Calculated properties

| Compound | Symmetry | Theory | Result |
|---|---|---|---|
| CaYAgSe3 | P2_1/m | r²SCAN+rVV10 | average frequency weighted by the Ag partial VDOS 96 cm^-1; average frequency weighted by the Ca partial VDOS 142 cm^-1; average frequency weighted by the Y partial VDOS 144 cm^-1; average frequency weighted by the Se partial VDOS 135 cm^-1 |
| GaAl3N4 | Cm | r2SCAN | ε_inf 4.47; ionic dielectric constant ε_ion 4.08; refr. index 2.11; refractive index anisotropy (Δn) 0.041; normal-incidence reflectance below the band gap 0.128; electronic polarisability 10.9 Å³ per formula unit |